r²SCAN+rVV10 predicts that ScBe₂KCl₈ (R3̄) has an energy above the convex hull of 38 meV per atom, a cohesive energy of the solid of 4.01 eV atom⁻¹ and a ρ of 2.36 g/cm^3.
r2SCAN predicts that SnNi₂Se₃ (P3̄m1) has a Fermi-level density of states g(E_F) in the presence of SOC of 0.35 per eV per atom.
HSE06 gives TiRb₄O₄ (P1̄) a theoretical E_gap of 4.31 eV.
r2SCAN predicts that GaRu₂Sc (P4/mmm) has a worst-axis resistivity scaling figure of merit ρ_0 × λ of 8.23 ×10⁻¹⁶ Ω m² and a degree of transport spin polarisation of 1 %.